{"formula": "RhPd2Cu9", "sg": "P4/mmm", "xc": "r²SCAN", "lattice constant a [Å]": 3.661, "lattice constant c [Å]": 11.03}
{"formula": "Hf3SnSe6Te2", "sg": "Cm", "case": "nanosheet, 1L", "xc": "rev-vdW-DF2", "remark": "doubtful: it includes the strain energy of another functional's geometry", "formation energy [eV/atom]": -0.91}
{"formula": "Pt5Ni(10-10)", "sg": "P-62m", "case": "8.1-Å-thick slab", "xc": "HSE", "remark": "doubtful: the cells may be in different spin or electronic states, so their differences needn't come from the stated change", "magnetic moment [μB/atom]": 0.67}
{"formula": "Sn4PtS5Se5", "sg": "Cm", "xc": "PET-OMAD-S+D3(BJ) (machine-learned potential)", "bulk modulus [GPa]": 47}
{"formula": "ScTiCu4GaAl", "sg": "P4/mmm", "case": "Ge incorporated on the Al sublattice (GeAl), 1/4 substitution", "xc": "GGA-PBEsol", "density of states within about 0.4 eV of the Fermi level [states/eV per atom]": 0.320}
{"formula": "Rb4IBr3F4", "sg": "Amm2", "xc": "SevenNet-l3i5 (machine-learned potential)", "transverse speed of sound in a polycrystal [km/s]": 1.304, "elastic Debye temperature [K]": 141.6}
{"formula": "Mg2TeCl2", "sg": "R-3m", "case": "Sb incorporated on the Te sublattice (SbTe), x_Sb = 25%", "xc": "r2SCAN+rVV10", "calculated widest gap near the Fermi level [eV]": 0.960, "calculated gap between filled and empty levels [eV]": 0.000}
{"formula": "Ti5RuAlC3", "sg": "R3m", "case": "N substituting for C (site 3 of 3), 1 in 12", "xc": "HSE", "density of states within about 0.4 eV of the Fermi level [states/eV per atom]": 0.349}
{"formula": "K2CuNbSe4(100)", "sg": "Fddd", "case": "5.7-Å-thick slab", "xc": "HSE", "calculated smallest direct gap [eV]": 1.278}
{"formula": "ordered Hf0.5Ti0.5PdGe2", "sg": "P4mm", "xc": "r2SCAN+SOC", "calculated band gap [eV]": 0.00}
{"formula": "SnGeSe3", "sg": "P21/c", "case": "neutral Ge vacancy (VGe), 40-atom simulation cell", "xc": "rVV10", "calculated widest gap near the Fermi level [eV]": 0.303, "calculated gap between filled and empty levels [eV]": 0.303}
{"formula": "CaCuSn", "sg": "P4/nmm", "case": "(100) surface, 6.7 Å film", "xc": "HSE", "remark": "doubtful: it includes the strain energy of another functional's geometry", "surface energy [J/m2]": 0.87}